| crystal | symmetry | case | theory | density of states within about 0.4 eV of the Fermi energy [states/eV per atom] |
|---|---|---|---|---|
| TaNbW2Co8 | P3m1 | -3% uniaxial strain along [1-100] | WC | 1.469 |
| intermetallic Ag4InGa | Cmcm | - | r2SCAN+SOC | 0.228 |